Computed values

1. tetragonal lithium manganese(II) phosphate (LiMnPO₄) [No. 82], (100) surface, d_slab = 4.8 Å: LDA (remark: doubtful: it includes the strain energy of another functional's geometry) surface energy 0.6 J/m2
2. tetragonal In₃P₂Sb [No. 119], (100) surface, d_slab = 8.6 Å: GGA-PBE (remark: doubtful: it includes the strain energy of another functional's geometry) surface energy 0.5 J/m2
3. B2 CoTi, (110) surface, d_slab = 12.7 Å: CHGNet 0.3.0 (machine-learned potential) surface energy 1.1 J/m2
4. tetragonal Cu₂ScZr [No. 123], (110) surface, d_slab = 6.8 Å: GGA-PBE (remark: doubtful: it includes the strain energy of another functional's geometry) surface energy 1.4 J/m2
5. PtIn2 [Fm-3m], (110) surface, 11.3 Å film: PET-OMAD-S (machine-learned potential) surface energy 1.0 J/m2
6. trigonal CGeSiSn [No. 156], (112̄0) surface, d_slab = 7.5 Å: GGA-PBE surface energy 0.8 J/m2
7. orthorhombic TaW [No. 65], (010) surface, d_slab = 13.7 Å: GGA-PBEsol surface energy 3.0 J/m2
8. orthorhombic NbO₄Ti [No. 65], (100) surface, d_slab = 6.6 Å: GGA-PBE (remark: doubtful: it includes the strain energy of another functional's geometry) surface energy 0.4 J/m2
9. Nb4CN [P21/m], (010) surface, 9.3 Å film: r²SCAN surface energy 3.0 J/m2
10. Hf4PdCd [C2/m], (100) surface, 11.8 Å film: PET-MAD-S 1.6 (machine-learned potential) surface energy 2.8 J/m2
11. trigonal CoNi₂ [No. 164], (0001) surface, d_slab = 6.0 Å: PET-OMat-S (machine-learned potential) surface energy 1.9 J/m2
12. trigonal Ni₂PdPtSi₂ [No. 156], (112̄0) surface, d_slab = 3.9 Å: GGA-PBEsol (remark: doubtful: it includes the strain energy of another functional's geometry) surface energy 1.8 J/m2